Simulation summary

Task: estimate the PET-OMat-S (machine-learned potential) result for the (10-10) facet of V4Au2CN (P-3m1) (film thickness 12.6 Å).
Answer: specific surface energy 2.18 J/m^2

Task: estimate the HSE06 result for the (110) facet of ScNi5Al4 intermetallic (P4/mmm) (film thickness 4.1 Å) (remark: doubtful: it includes the strain energy of another functional's geometry).
Answer: specific surface energy 1.61 J/m^2